Simulation summary

r2SCAN+rVV10 gives a Xe atom (no bond to the surface) of reacted XeF2 (split into Xe (with no bond to the surface) and 2 × F (on Si)) on amorphous Si3N4 bearing 4.3 NH2 groups and 4.3 NH groups per square nanometer (adsorbate coverage of 0.86 per nm²) (remark: one small patch, and a learned potential made the glass; the surface is metastable, as it has a lower form; other products may be lower) a height above the adsorbate-free surface's top heavy atom of 2.3 Å.
r2SCAN+rVV10 predicts that a C atom (in C5MoO5; bonded to O and Mo; C-O 1.14 Å, C-Mo 2.08 Å; one of 4 alike) of the adsorbed product of the step Mo(CO)6 → Mo(CO)5* + CO on hydroxylated m-HfO2(-111) slab with 2.3 singly coordinated and 2.3 bridge-bonded OH groups per nm² of surface (adsorbate coverage of 0.76 per nm²) (remark: the product may have lower forms) has a height above the adsorbate-free surface's top heavy atom of 2.2 Å.
r2SCAN+rVV10 gives a Cl atom (bonded to Mo; Cl-Mo 2.30 Å; one of 2 alike) of intact adsorbed MoOCl4 on dehydrated amorphous SiO2 with strained, exposed Si sites and 1.4 free OH/nm² (adsorbate coverage of 0.69 per nm²) (remark: one small patch, and a learned potential made the glass; the surface is metastable, as it has a lower form; at best metastable, as a reacted form is lower) a height above the adsorbate-free surface's top heavy atom of 1.5 Å.
r2SCAN+rVV10 predicts that an F atom (in F5W; bonded to W, and to Ru of the surface; F-W 2.04 Å, F-surface Ru 2.27 Å; one of 2 alike) of the adsorbed product of the step WF6 → WF5* + F* on clean Ru(0001) surface (adsorbate coverage of 0.99 per nm²) (remark: the product may have lower forms) has a height above the adsorbate-free surface's top heavy atom of 2.2 Å.
r2SCAN+rVV10 predicts that an F atom (bonded to Ta; F-Ta 1.87 Å) of intact adsorbed TaF5 on bare, unpassivated (110) RuAl (adsorbate coverage of 1.00 per nm²) has a height above the adsorbate-free surface's top heavy atom of 2.9 Å.
r2SCAN+rVV10 predicts that an N atom (bonded to 2 C and Ta; N-C 1.46 Å, N-Ta 2.04 Å; one of 3 alike) of intact adsorbed Ta(NMe2)5 on bare CoSi2(111), ending in a Si-Co-Si trilayer (coverage 0.91 per nm²) (remark: at best metastable, as a reacted form is lower) has a height above the adsorbate-free surface's top heavy atom of 3.6 Å.
r2SCAN+rVV10 predicts that an F atom (bonded to Si, and to Al of the surface; F-Si 1.73 Å, F-surface Al 1.98 Å) of intact adsorbed SiF4 on amorphous Al2O3 with a surface fluorine density of 7.2 nm⁻² (adsorbate coverage of 0.90 per nm²) (remark: one small patch, and a learned potential made the glass; the surface is metastable, as it has a lower form; at best metastable, as a reacted form is lower; a bond of the surface opens) has a height above the adsorbate-free surface's top heavy atom of -1.5 Å.